First-principles data

CdZn2S3 (Imm2), +1% biaxial strain in the (100) plane by DFT-PBE => low-frequency dielectric constant 10.0
cubic rubidium trifluorozincate by r2SCAN+D3(BJ) (remark: doubtful) => hole effective mass mh* harmonically averaged over directions 1.211 m_e